First-principles data

We ran GGA-PBE on Zn2SSe (P3m1) and found that its formation energy is -0.75 eV/atom.
We ran DFT-LDA on a neutral Se_Sn center (next to 6 Se) in Sn2SSe3 (P3m1) (24-atom supercell, referenced to the pure elements) (remark: doubtful: it includes the strain energy of another functional's geometry) and found that its formation energy is 1.45 eV.
We ran GGA-PBEsol on a neutral V_Si center (site 1 of 3) in Si3Ge3N8 (Pm) (28-atom supercell) and found that its net spin moment of the cell is 4 μB and its largest spin moment on one atom is 0.650 μB.
We ran revPBE+D3(BJ) on a sheet of Sn4TeS3Se4 (P3m1) (N = 2 layers) and found that its cleavage energy is 0.60 J/m2.